Calculated properties

| Compound | Space group | Case | Method | Remark | Largest shift of a host atom [Å] |
|---|---|---|---|---|---|
| Y4InSe3 | I4/mmm, tetragonal | neutral H_i, 32-atom supercell | r²SCAN | - | 0.179 |
| Li2MgTiO4 | I-4m2, tetragonal | neutral Li_i, 40-atom supercell | r²SCAN | - | 0.629 |
| CsHSe | P-1, triclinic | neutral H_i, 36-atom supercell | GGA-PBEsol | - | 0.581 |
| Co2Pt | I4/mmm, tetragonal | neutral C_i, 27-atom supercell | GGA-PBEsol | - | 0.198 |
| CsCdVCl6 | P312, trigonal | neutral H_i, 27-atom supercell | r²SCAN | - | 0.685 |
| PuPb2 | I41/amd | neutral Pb interstitial, 24-atom cell | GGA-PBEsol | doubtful: the result may have an error that comes from the set-up or the analysis | 1.517 |
| Cu3Si | C2/m, monoclinic | neutral C_i, 32-atom supercell | r²SCAN | - | 0.195 |
| Sr2Pd3InSn4 | P-4m2 | neutral Sn interstitial, 30-atom cell | r²SCAN | - | 2.453 |
| NaAlPH | P63mc, hexagonal | neutral O_i, 72-atom supercell | r²SCAN | - | 1.109 |
| SrSnF6 | P312, trigonal | neutral Li_i, 24-atom supercell | r²SCAN | - | 0.252 |
| Ti6CO2 | P-31m, trigonal | neutral C_i, 27-atom supercell | r²SCAN | - | 3.689 |
| Sr2IrGa2 | C2/m | neutral Ga vacancy (9-fold site), 30-atom cell | r²SCAN | - | 0.431 |